Computed values

We ran PBEsol on HSE06 geometries on an O vacancy (charge 0; 4.4 Å into the amorphous SiO2 from the interface at the Ga face (0001) of GaN; nearest its centre are Si at 1.4 Å, Si at 1.4 Å and O at 2.3 Å) in a stack of SiO₂ on polar GaN surfaces (remark: atoms' shifts narrowly missed their lab check; one small model of the interface) and found that its defect-induced ΔEB(Si 2p) (initial state, averaged over 2 atoms 1.4 Å from the defect center) is -0.15 eV, its initial-state O 1s binding energy shift due to the defect, for a single atom 2.3 Å from the defect centre is 0.10 eV, its defect-induced ΔEB(O 1s) (initial state, averaged over 3 atoms 2.5 Å from the defect center) is -0.02 eV, its initial-state O 1s binding energy shift due to the defect, for a single atom 2.6 Å from the defect centre is 0.01 eV, its initial-state O 1s binding energy shift due to the defect, for a single atom 2.7 Å from the defect centre is -0.04 eV and its initial-state O 1s binding energy shift due to the defect, for a single atom 3.2 Å from the defect centre is 0.02 eV.
When an O atom (in C2H6AlO3; bonded to C and O; accepting an H bond from O) of the adsorbed product of the step O-AlMe2* + O3 → O-AlMe(OOOMe)* (earlier: AlMe3 monomer binds at O-H and loses Me as CH4) on hydroxylated α-Al2O3(0001), with 15.3 bridging OH per nm² (coverage 0.73 per nm²) is calculated with r²SCAN ΔSCF on r²SCAN+rVV10 geometries (remark: its lab check passed, but had no case like this; the product may have lower forms; less sure, as electrons probably drifted into a level that the hole pulls down), the O 1s core-electron binding energy (CEBE) from the adsorbate-free substrate's vacuum level on a scale anchored to one measured line is 537.56 eV, the O 1s core-level shift with respect to the substrate line is 3.32 eV and the final-state (screening) contribution to the O 1s binding energy shift from the substrate line is 0.10 eV.
When the reaction Si-CH3 + HF → Si-F + CH4 of one molecule with one Si-CH3 bond in organosilicate glass (SiCOH) with two methyl groups to three Si (modelled as Si27C18O45H54) (at one 1.83 Å bond picked for a low transition state, with the attacked Si bonded to 3 O and 1 C, and the leaving C to 3 H and 1 Si at angles of 109°, 110° and 113° to the bond, in the product) is calculated with r²SCAN+rVV10 (remark: the glass is a bond-switching model), the Si···F separation of the attacked centre and the guest molecule's F is 1.59 Å.
We ran optB86b-vdW on a 4-layer stack of H-MoTe2 in AbA CaC BcB CbC stacking (sites labeled bottom to top, uppercase for anions and lowercase for cations) (remark: not checked against measurements) and found that its van der Waals gap between the facing atomic planes of layers 1 and 2 from the bottom is 3.447 Å, its van der Waals gap between the facing atomic planes of layers 2 and 3 from the bottom is 3.452 Å and its van der Waals gap between the facing atomic planes of layers 3 and 4 from the bottom is 3.408 Å.
We ran B2GP-PLYP-D3(BJ)//ωB97X-D3(BJ) on the gas-phase ion-pair formation e⁻ + HfF2(NH2) → HfF2⁺ + NH2⁻ + e⁻ (remark: not checked against measurements) and found that its reaction threshold energy from thermochemistry at 0 K is 11.45 eV.
We ran DFT-r2SCAN on La₁₀Si₈O₃ in #191 (r2SCAN-relaxed structure) and found that its Sharvin conductance per unit area through the (0001) plane is 0.206 ×10¹⁵ S/m², its Sharvin conductance per unit area through the (101̄0) plane is 0.191 ×10¹⁵ S/m², its Sharvin conductance per unit area through the (112̄0) plane is 0.191 ×10¹⁵ S/m² and its Sharvin conductance per unit area through the (101̄1) plane is 0.215 ×10¹⁵ S/m².
When the second reaction intermediate (IM2) in the aqueous-phase Si–O scission of the SiO₂ model cluster Si(OSiH₃)₂F-OSiH₃ by H₂SO₄ (3 further explicit waters, etchant at 1 mol/L, its parts already together, associative path; at this point: adduct) is calculated with ωB97M-V/SMD//B3LYP-D4, the Si(central)–O(leaving) Wiberg index is 0.38, the IAO atomic charge at the Si centre is 1.92 e and the IAO partial charge of the leaving oxygen atom is -0.83 e.
When SiMe3(NMe2) adsorbed on Ru(0001), with a full layer of H in fcc hollows (undissociated, 0.99 molecules/nm²) is calculated with RPA@PBEsol//r²SCAN+rVV10 (remark: not checked against measurements), the adsorption energy E_ads (negative = exothermic) is -0.43 eV.
When a free-standing (110) film of 8 cation layers cut from polar orthorhombic (Pca21) ZrO2 (polar axis c, bare) is calculated with r²SCAN+rVV10 (remark: not checked against measurements), the mean metal–ligand bond distance ⟨d⟩ in metal layer 1 numbered from the surface and averaged over the two faces is 2.075 Å, the mean metal–ligand bond distance ⟨d⟩ in metal layer 2 numbered from the surface and averaged over the two faces is 2.143 Å, the mean metal–ligand bond distance ⟨d⟩ in metal layer 3 numbered from the surface and averaged over the two faces is 2.144 Å and the mean metal–ligand bond distance ⟨d⟩ in metal layer 4 numbered from the surface and averaged over the two faces is 2.148 Å.
When the aqueous [Hf(HO₂)(O₂)(OH)₃(H₂O)]²⁻ ion (distorted pentagonal bipyramidal, singlet, ligand bound by 3 O, protonated at O; ligand, in any protonation state: peroxide) is calculated with ωB97M-V/SMD//B3LYP-D4 with no outer waters, the HOMO energy is -8.416 eV, the LUMO energy (may be a diffuse state) is 0.911 eV, the continuum solvation energy is -933.1 kJ mol⁻¹ and the dipole moment in the center-of-mass frame is 11.68 D.
When CoO(iPr-amd) adsorbed on Co(0001) (iPr-amd: N,N'-diisopropylacetamidinate) is calculated with rev-vdW-DF2, the Co–O bond length in the adsorbate is 1.89 Å.
We ran PBE0-D3(BJ) on r²SCAN+rVV10 geometries on one Ar atom in Si₄O₅N₂ (amorphous) (diffusion bottleneck of a single cell, in an Si6N3O3 ring, centered 2.01 Å from the closest atom of the guest-free glass, closest contact d(Ar–O) = 2.62 Å) (remark: not checked against measurements; a learned potential made the glass) and found that its overall permeation barrier along the optimal minimum-energy path (MEP) through the glass, referenced to the isolated gas species is 1.75 eV and its activation energy for diffusion, from the most stable site to the top of the easiest path through the glass is 1.99 eV.
We ran HSE06 on r²SCAN geometries on the I1 stacking fault on (0001) in BeO in P63mc (under 3% tensile strain along the plane's normal, counting the work against that constant stress, repeated every 47 Å) (remark: not checked against measurements) and found that its computed BGN is 0.024 eV, its valence-band offset relative to the perfect crystal (positive when the edge is higher) is 0.016 eV, its ΔEc relative to the perfect crystal (positive = higher in energy) is -0.008 eV and its computed energy gap Eg of the pristine crystal (no fault) is 9.169 eV.
We ran r²SCAN+rVV10 on one Ag atom on free-standing graphene bearing a double vacancy with 4 rim substitutions alternating between N and O (adsorption site, 70-atom periodic sheet) and found that its work function on the side with the atom is 3.54 eV.
When a vacancy of Ge in α-quartz GeO2 in P3121 (charge -4, atom: Ge with 5 O at 1.78 to 1.92 Å and 1 Ge at 2.69 Å, 1.9 Å from the defect) is calculated with PBEsol ΔSCF on r²SCAN geometries (remark: such values missed their lab check; an unsure alignment), the change in germanium 2p binding energy from its perfect-crystal value is -2.43 eV.
We ran harmonic transition-state theory on optB88-vdW//rev-vdW-DF2 on the elementary step CH₃OH* → CH₃O* + H* on CO-covered Rh(111) with 6.0 preadsorbed CO per nm² (simulation cell of 1.01 nm² in the surface plane) (remark: the same calculation in rev-vdW-DF2 missed its lab check on clean surfaces' barriers) and found that its 200 °C forward rate constant, log10(k/s⁻¹) is 2.7, its 300 °C forward rate constant, log10(k/s⁻¹) is 4.6, its 400 °C forward rate constant, log10(k/s⁻¹) is 6.0 and its log10 of the reverse reaction rate per site in s⁻¹ at unit coverages and 300 °C is 4.3.
When an O atom (bonded to 2 In and 1 Ga; 1.80 Å from the defect) at interstitial H (charge +1; as a hydroxyl; nearest metals In at 2.5 Å, In at 2.7 Å, In at 2.7 Å, Ga at 2.7 Å and Ga at 2.8 Å) in a-InGaZnO₄ is calculated with HSE06 on r²SCAN geometries (remark: such values missed their lab check; a learned potential made the glass), the NQCC C_Q for ¹⁷O is 3.25 MHz.
We ran r²SCAN-D4//ωB97X-D3(BJ) on gaseous GeF2Br (name: bromodifluorogermyl radical) (remark: not checked against measurements) and found that its ionisation energy (vertical) is 10.35 eV, its adiabatic ionization energy is 9.28 eV, its vertical electron affinity EA_v is 2.83 eV, its adiabatic electron affinity EA_ad is 3.67 eV and its vertical detachment energy of the anion is 4.18 eV.
We ran detailed balance with unit sticking on r²SCAN+rVV10//rev-vdW-DF2 on SiCl₂(CH₃)₂(ads) on Cu(111) (remark: the same calculation in rev-vdW-DF2 missed its lab check on binding energies) and found that its common logarithm of the desorption rate coefficient k_des in s⁻¹ at 200 °C is 10.6, its common logarithm of the desorption rate coefficient k_des in s⁻¹ at 300 °C is 11.5 and its common logarithm of the desorption rate coefficient k_des in s⁻¹ at 400 °C is 12.0.
We ran HSE06 on r²SCAN+rVV10 geometries on Li+Ti co-substituted AlN in the zinc blende structure (cation site fractions: Li 4.17%, Ti 8.33%) (fully relaxed, single Al₄₂Ti₄Li₂N₄₈ SQS) (remark: not checked against measurements) and found that its ΔE_VBM with respect to the wurtzite phase (aligned at anion sites) is 0.17 eV and its lowest unoccupied level relative to that of the wurtzite phase, aligned at the anions is -1.02 eV.
We ran B3LYP-D4/C-PCM on the second transition state in the aqueous cleavage of the Ge-H bond of Ge(GeH3)2(OH)-H (a cluster model of germanium) by HF2⁻ (3 further explicit waters, etchant at 1 mol/L, associative path; at this point: Ge-H breaks and H transfer) and found that its germanium–hydrogen separation along the bond to the leaving group is 1.934 Å and its modulus of the imaginary frequency ωi is 429 cm⁻¹.
When the reaction O-H* + HfCp2Me2 → O-Hf(C5H5)Me2* + CpH (HfCp2Me2 = bis(cyclopentadienyl)dimethylhafnium) at a full inhibitor layer of trimethoxy(propyl)silane (bound by Si(nPr)(OMe)3 + H* → SiC5H13O2* + CH4O; 2.5 per nm²), less one molecule per cell, on amorphous HfO2 with 6.7 OH per nm² (1.19 nm² cell) is calculated with r²SCAN+rVV10 (remark: not checked against measurements; one patch of a glass that a learned potential made), the reaction energy from the separated reactants to the adsorbed products is 0.13 eV and the ΔEr for non-interacting reactants going to non-interacting products is 0.32 eV.
When the gas-phase reaction SnMe3(NC4H8) → SnMe3 + NC4H8 (NC4H8: pyrrolidino) is calculated with a collision-limit estimate on ωB97M(2)//PBE0-D3(BJ) (remark: not checked against measurements), the log10 of an upper bound on the high-pressure rate constant in s⁻¹ at 200 °C is -10.6, the log10 of an upper bound on the high-pressure rate constant in s⁻¹ at 300 °C is -5.3 and the log10 of an upper bound on the high-pressure rate constant in s⁻¹ at 400 °C is -1.6.
We ran DFT-HSE06 on a-In-Zn-O (In:Zn = 1:5) containing an O_i defect (at a site where it rests at charge 0 as a peroxide ion, with O bonded to In at 2.16 Å, In at 2.21 Å, and O bonded to Zn at 1.97 Å, Zn at 2.00 Å, Fermi level at the conduction band minimum, against ½O2) (remark: a learned potential made the glass; not checked against measurements, and a related check on crystals missed; one site in one model) and found that its defect formation energy E^f[X^q] for q = 0 is 0.67 eV and its defect formation energy E^f[X^q] for q = -2 is -0.86 eV.
We ran CCSD(T)//ωB97X-D3(BJ) on the gas-phase dissociation GeMe2(NH2) → GeMe2 + NH2 (remark: not checked against measurements; a structure keeps a stray imaginary mode) and found that its ΔE_diss(0 K) is 2.52 eV.
When anatase TiO2 with 1 Sr for Ti and 2 interstitial H in 8 formula units (lowest arrangement found, stress-free, space group P2) is calculated with r²SCAN+rVV10 (remark: not checked against measurements), the proportion of the valence band edge derived from oxygen states is 0.98 and the fractional contribution of titanium to the conduction band edge is 0.96.
When H⁻ formation from gaseous IrO₂H by electron-induced ion-pair dissociation, leaving IrO₂⁺ is calculated with ωB97M-V//ωB97X-D3(BJ) (remark: not checked against measurements), the reaction threshold energy from thermochemistry at 0 K is 13.28 eV.
When CpH on the Al/Co-terminated CoAl(110) surface is calculated with r²SCAN+rVV10//rev-vdW-DF2 (remark: the same calculation in rev-vdW-DF2 missed its lab check on binding energies; the slab's lower magnetic state isn't used), the ΔG_ads (harmonic approximation, 200 °C, 10 Pa) is -1.00 eV, the ΔG_ads (harmonic approximation, 300 °C, 10 Pa) is -0.71 eV and the ΔG_ads (harmonic approximation, 400 °C, 10 Pa) is -0.43 eV.
When the reaction RuHCl₃⁺(g, rearranged) → RuCl₃(g) + H⁺(g) is calculated with ωB97M-V//ωB97X-D3(BJ) (remark: not checked against measurements; a ground state's spin is unsure), the dissociation energy at 0 K is 6.47 eV.
When gaseous Ga(CH3)3 is calculated with rev-vdW-DF2//r²SCAN+rVV10 (remark: only r2SCAN+rVV10 has a lab check's verdict), the E(dimer) − 2E(monomer), per dimer is -0.25 eV.
When the gas-phase dissociation AlMe(CF3) → AlMe + CF3 is calculated with r²SCAN-D4//ωB97X-D3(BJ) (remark: not checked against measurements), the ΔE_diss(0 K) is 1.97 eV.
We ran DFT-HSE06 on O vacancy in the vicinity of the a-InGaZnO₄/a-HfO₂ interface (a-HfO₂ side, 4.4 Å from interface 2, site with 3 Hf nearest neighbors) (remark: one site in one model) and found that its integrated spin density in charge state +2 is 0.00 μB and its minimum Hf–Hf distance across the vacancy (q = +2) is 3.51 Å.